DFT results

InGaZnO4 (amorphous, 6.9 surface OH per nm²), surface Zn atom (bonded to 3 O, and to F of the adsorbate; 1.2 Å below the adsorbate-free surface's top heavy atom) beside reacted MoF6 (turned into F6MoO (with O from the slab, on In and Zn)), adsorbed at a surface density of 0.86 × 10¹⁴ per cm² / r²SCAN+rVV10 (remark: one small patch, and a learned potential made the glass; the surface is metastable, as it has a lower form; other products may be lower) / shortest bond length Zn-O 1.83 Å / longest bond length Zn-O 2.23 Å / bond length Zn-F (to the adsorbate) 2.06 Å
hydroxylated wurtzite ZnO(0001), with 5.6 bridging OH per nm², surface Zn atom (bonded to 3 O, and to N of the adsorbate; 0.7 Å below the adsorbate-free surface's top heavy atom) beside the adsorbed product of the step O-H* + Hf(NMe2)4 → O-Hf(NMe2)3* + HNMe2, coverage 0.92 per nm² / r²SCAN+rVV10 (remark: the slab has an unscreened polarization field; the product may have lower forms) / shortest bond length Zn-O 2.11 Å / longest bond length Zn-O 2.23 Å / bond length Zn-N (to the adsorbate) 2.20 Å